Computed values

compound  system  theory  remark  QCC C_Q for In-115 [MHz]
amorphous InGaZnO4 quenched at 3 K/ps  In atom (bonded to 5 O at 2.05 to 2.35 Å), quenched sample no. 5, free of defects  r²SCAN with semicore states  such values missed their lab check, which had only other elements; a learned potential made the glass  -317